{"compound": "Ruddlesden-Popper Sr5Ti4O13", "system": "(001) film clamped to the lattice of SrRuO3, space group C2/c, the ideal Ruddlesden-Popper cell's axes a ≤ b, single domain at 0 K and fixed strain", "method": "LDA", "remark": "the same calculation in r2SCAN+rVV10 missed its lab check; functionals disagree on whether it's polar", "lowest principal static dielectric constant": 42.4, "intermediate principal static relative permittivity": 493, "static dielectric constant ε_s (largest principal component)": 550}
{"compound": "gas-phase adduct of RhCl(PF₃) with H₂ preceding oxidative addition to form RhH₂Cl(PF₃)", "system": "total spin 1", "method": "PBE0-D3(BJ)//ωB97X-D3(BJ)", "remark": "not checked against measurements", "ΔH_298 with respect to the isolated reactants [kJ mol⁻¹]": -16.8}
{"compound": "the gas-phase reaction [V(NH2)4]2 → 2 V(NH2)4", "method": "a collision-limit estimate on r2SCAN-D4//PBE0-D3(BJ)", "remark": "not checked against measurements; a ground state's spin is unsure", "upper limit of log10 k∞ (k∞ in s⁻¹) at 200 °C": 11.8}
{"compound": "the gas-phase reaction AlH2(OEt) → AlH2(OH) + C2H4", "method": "ωB97M(2)//PBE0-D3(BJ)", "remark": "not checked against measurements", "reaction enthalpy ΔH_r at T = 298 K [kJ mol⁻¹]": 52.8}
{"compound": "YCuIn", "space_group": "#189", "system": "r2SCAN lattice parameters and atomic positions", "method": "r2SCAN + Boltzmann transport with a constant mean free path", "remark": "this method missed its lab check; so anisotropic that a polycrystal's value can lie far from the mean", "Hall carrier concentration n_H at 295 K (from the magnitude of the mean R_H) [×10²² cm⁻³]": 0.905, "295 K Hall mobility per nm of MFP [cm² V⁻¹ s⁻¹]": 3.55}
{"compound": "La₂O₃(0001) (hexagonal, hydroxylated, 10.0 OH/nm²)", "system": "N atom (in C6H18HfN3; bonded to 2 C and Hf; accepting an H bond from O; one of 3 alike) of the adsorbed product of the step O-H* + Hf(NMe2)4 → O-Hf(NMe2)3* + HNMe2, adsorbed at an areal density of 0.83/nm²", "method": "PBEsol ΔSCF on r2SCAN+rVV10 geometries", "remark": "not checked against measurements; one of several forms of this termination; the surface is metastable, as it has a lower form; the product may have lower forms; a little less sure, as it converged slowly", "N 1s binding energy shift relative to N bonded to 2 C and one Hf in gas-phase TDMAH [eV]": -2.02}
{"compound": "thermal ALD of Ir on Ir(111) from Ir(Me-amd)(CO)2, then CH3CH(CH3)OH", "system": "doses: 10 Pa for 2 s then 100 Pa for 10 s, with 5 s purges, Me-amd: N,N'-dimethylacetamidinate", "method": "a mean-field microkinetic model on RPBE//rev-vdW-DF2 (worse than guessing on published processes)", "remark": "this model missed its lab check; the model has no sink for the precursor's carbon, so any that stays limits growth; no growth of Ir, with solid C favoured; that may be false, as this functional puts deposition too far uphill; not yet steady", "net Ir atom uptake per ALD cycle at 100 °C [atoms/nm²]": 0.0081}
{"compound": "gas-phase dissociative electron attachment e⁻ + ScH(OMe)2 → Sc(OMe)2⁻ + H", "method": "PBE0-D3(BJ)//ωB97X-D3(BJ)", "remark": "not checked against measurements", "thermochemical threshold at 0 K [eV]": 2.33}
{"compound": "gaseous Mo(CO)(PMe3)", "system": "name: carbonyl(trimethylphosphine)molybdenum", "method": "B2GP-PLYP-D3(BJ)//ωB97X-D3(BJ)", "remark": "not checked against measurements; spin-contaminated", "ionization energy without geometry relaxation [eV]": 6.13, "AIE [eV]": 5.67, "vertical electron affinity [eV]": 0.53}
{"compound": "low-k OSG hydrolysis in water with H₂SO₄ assisting (cluster Si(CH₃)(OH)₂-OSiH₃, Si-O bond broken)", "system": "microsolvated by 3 additional H2O, c(preassociated etchant) = 1 mol/L, associative path", "method": "r2SCAN-D4/SMD//B3LYP-D4", "remark": "this method missed its lab check", "G(product complex) − G(separated reactants) at 25 °C [kJ mol⁻¹]": 23.3}
{"compound": "gaseous SiCl4", "system": "name: silicon tetrachloride", "method": "ωB97M-V without VV10//ωB97X-D3(BJ)", "net dipole moment [D]": 0.00, "electronic contribution to the mean static polarizability [Å3]": 11.5}
{"compound": "Zr3Ga5", "space_group": "Cmcm", "system": "r2SCAN structure, axes b < a < c", "method": "r2SCAN + Boltzmann transport with a constant mean free path", "remark": "this method missed its lab check", "ordinary Hall coefficient for B ∥ a and ω_cτ ≪ 1 at 295 K (R_H < 0 for electrons) [×10⁻¹⁰ m³/C]": 8.95, "ordinary low-field Hall coefficient R_H for B ∥ b at 295 K (negative for electrons) [×10⁻¹⁰ m³/C]": 5.28, "295 K low-field ordinary Hall coefficient (B along c, electrons negative, holes positive) [×10⁻¹⁰ m³/C]": 4.39, "directional mean of the ordinary Hall coefficient for ω_cτ ≪ 1 at 295 K (R_H < 0 for electrons) [×10⁻¹⁰ m³/C]": 6.20}
{"compound": "aqueous [Au(H₂O)₄]³⁺ ion", "system": "four-coordinate square planar, total spin 0", "method": "B3LYP-D4/C-PCM with no outer waters", "d_min(Au–OH2) [Å]": 2.005, "maximum Au–O distance to coordinated water [Å]": 2.010}
{"compound": "gaseous Mg(NHMe)", "system": "name: (methylamido)magnesium", "method": "ωB97M-V//ωB97X-D3(BJ)", "remark": "not checked against measurements", "adiabatic EA [eV]": 1.12}
{"compound": "amorphous HfO₂ with 6.7 OH/nm²", "system": "reaction O-H* + B2H6 → O-B2H5* + H2, surface cell area 1.19 nm²", "method": "rev-vdW-DF2//r2SCAN+rVV10", "remark": "r2SCAN+rVV10 missed its lab check on barriers; a lower path may exist; one patch of a glass that a learned potential made; other bonds change too", "activation barrier from the adsorbed state [eV]": 0.71, "ΔE_TS (vs. separated reactants) [eV]": 0.23, "highest barrier measured from an on-path minimum [eV]": 1.04}
{"compound": "indium gallium zinc oxide (InGaZnO₄)", "space_group": "#10", "system": "rhenium incorporated on the gallium sublattice, cation-ordered cell, minimum-energy defect configuration for every charge state", "method": "HSE06", "remark": "the supercell may bias an open shell's anisotropy; not checked against measurements", "dΔE_f/dε for (001) in-plane biaxial strain (positive in tension), q = +3, ε_F = 0 at the VBM [meV/%]": 73, "strain derivative of the defect formation energy under uniaxial tension along [100], charge state +3, Fermi level at the VBM [meV/%]": 0}